Computed values

Formula  Space group  Theory  ΔH<sub>f</sub> [eV per atom]
rhombohedral RhTi<sub>4</sub>C<sub>3</sub>  #166  r²SCAN  -0.92